Simulation summary

reaction MoCp(CO)2(NO)* → MoCp(CO)2* + NO* on Mo(110) precovered with 9.1 CO per nm², supercell area of 1.75 nm²
functional: harmonic transition-state theory on optB88-vdW//rev-vdW-DF2
remark: the same calculation in rev-vdW-DF2 missed its lab check on clean surfaces' barriers; the barrier may be too high, as the path starts above the reactants' lowest state; the saddle has no imaginary mode on a rigid slab; a lower path, on which other bonds change too, may exist; any barrier to entering the layer is left out; may be too fast, as any rise to the separated fragments isn't counted
log10 of the reaction probability per collision from the gas (300 °C, if the layer doesn't block it): 0.0